NO_ads → N_ads + O_ads on the (100) surface of rhodium was studied in r2SCAN+rVV10//rev-vdW-DF2 (remark: not checked against measurements), where its surface reaction energy ΔE, each adsorbate in its own cell equals -1.17 eV.